Computed values

## 24R-silicon carbide (space group R3m), (10-10)-plane biaxial strain: +1.6%
DFT-PBE results
energy relative to the unstrained cell: 8.608 meV/atom
mean in-plane stress, positive in tension: 8.077 GPa

## TiMoAl₄ (space group Amm2), (010)-plane biaxial strain: +1%
EAM (force field) results
remark: doubtful: it relaxed to a cell whose proportions differ from the given one's by over 8%
energy relative to the unstrained cell: 0.519 meV/atom
mean in-plane stress, positive in tension: 0.469 GPa